Compound & Symmetry & System & Method & Remark & Result \\
\hline
N-Nb2O5 & - & valence-band holes & r²SCAN+SOC & The holes are so heavy that they may hop rather than move in bands, which the calculation assumes & highest power factor over relaxation time (300 K) 4.2 ×10¹⁰ W/(m K² s); highest power factor over relaxation time (600 K) 7.5 ×10¹⁰ W/(m K² s); highest power factor over relaxation time (900 K) 11 ×10¹⁰ W/(m K² s) \\
BaCdAsF & P4/nmm & - & r2SCAN & - & rms displacement at 298 K (Ba, c) 0.108 Å; rms displacement at 298 K (Ba, perpendicular to c) 0.099 Å; rms displacement at 298 K (Cd, c) 0.122 Å; rms displacement at 298 K (Cd, perpendicular to c) 0.105 Å; rms displacement at 298 K (As, c) 0.105 Å; rms displacement at 298 K (As, perpendicular to c) 0.098 Å \\